Simulation summary

Crystal	Symmetry	Case	Method	Remark	Result	observed
Pd<sub>4</sub>SrSi	Pmma	neutral native Sr interstitial, 24-atom cell	GAM	-	mean density of states in a window of roughly ±0.4 eV centred on E<sub>F</sub> 0.419 states/eV per atom	-
Pb2CdS3	Imm2	-	rev-vdW-DF2	-	hole effective mass (harmonic mean over directions) 0.556 m_e	-
Mg3Zn5CdSe9	P31m	-	PBEsol	-	formation energy per atom -0.82 eV atom⁻¹	-
CoRuSr<sub>2</sub>O<sub>6</sub>	C2/m	neutral missing Ru atom, 40-atom cell	r2SCAN	-	mean outward relaxation of the nearest neighbours around the defect 0.287 angstrom; maximum host-atom displacement Δr<sub>max</sub> 0.394 angstrom	-
HfTiSSe3	-	V substituting for Ti in a sheet, 1 in 6	r2SCAN	-	electron work function 5.87 eV	-
Ni<sub>7</sub>Fe<sub>3</sub>	C2/m	-	PBEsol	-	mean density of states in a window of roughly ±0.2 eV centred on E<sub>F</sub> 0.845 states/eV per atom; spin polarization near E<sub>F</sub> -61.36 %; G<sub>VRH</sub> 105.1 GPa; polycrystalline Young's modulus (Hill) 272.1 GPa; largest atomic spin magnetic moment 2.828 Bohr magnetons; Poisson's ratio from the Hill-averaged bulk and shear moduli 0.294	-
Al<sub>2</sub>PAs(110) slab	I-42d	5.9 Å film	HSE06	-	CBM depth below vacuum 4.93 eV	-
CdO	Pm-3n	(110) surface, 8.8 Å film	HSE06	-	calculated band-gap energy 1.98 eV	CdO (Fm-3m): optical gap 2.3 eV (undoped)
Pt<sub>8</sub>Y<sub>3</sub>Ca	P3m1	neutral Y on the Pt site (site 4 of 4), 36-atom cell	PBEsol	-	mean density of states in a window of roughly ±0.4 eV centred on E<sub>F</sub> 0.598 states/eV per atom	-
InBi	P-6m2	(11-20) surface, 15.4 Å film	r²SCAN+SOC	-	mean density of states in a window of roughly ±0.2 eV centred on E<sub>F</sub> 0.447 states/eV per atom	-
WNi3Zn2	P4/mmm	(110) surface, 7.5 Å film	vdW-DF-cx	-	mean density of states in a window of roughly ±0.2 eV centred on E<sub>F</sub> 0.691 states/eV per atom	-
SnNi<sub>3</sub>(100) slab	I4/mmm	3.8 Å film	LDA	doubtful: it includes the strain energy of another functional's geometry	γ<sub>surf</sub> 1.92 J/m²	-